Compound  Space group  Theory  Result
Ba2Au3In4Ge  P-4m2  r2SCAN meta-GGA  states at Fermi level with spin-orbit coupling 0.53 per eV per atom
CoIn$_{6}$Sn$_{2}$  P$\bar{6}$2m  r2SCAN meta-GGA  states at Fermi level with spin-orbit coupling 0.40 per eV per atom
SrLa$_{2}$Au$_{2}$  P4/mbm  r2SCAN meta-GGA  states at Fermi level with spin-orbit coupling 1.14 per eV per atom
La$_{2}$RhIrP$_{2}$O$_{2}$  P$\bar{4}$m2  r2SCAN meta-GGA  states at Fermi level with spin-orbit coupling 0.46 per eV per atom; cohesive energy with spin-orbit coupling 6.20 eV/atom
Tl2RhF8  C2/m  r2SCAN meta-GGA  states at Fermi level with spin-orbit coupling 0.22 per eV per atom
BiNb$_{3}$Te$_{3}$  P6$_{3}$/m  r2SCAN+rVV10  states at Fermi level with spin-orbit coupling 0.33 per eV per atom
Cu$_{3}$Au$_{2}$Si  Cm  r2SCAN meta-GGA  states at Fermi level with spin-orbit coupling 0.28 per eV per atom
Cr$_{2}$Ni$_{3}$Pt$_{4}$  C2/m  r2SCAN meta-GGA  states at Fermi level with spin-orbit coupling 0.93 per eV per atom; cohesive energy with spin-orbit coupling 4.81 eV/atom